DFT results

[HISS] monoclinic LuAlNb2O8 in Cm (remark: doubtful: it includes the strain energy of another functional's geometry): energy of mixing from AlNbO4 and LuNbO4 in the C2/m structure = 79.19 meV/atom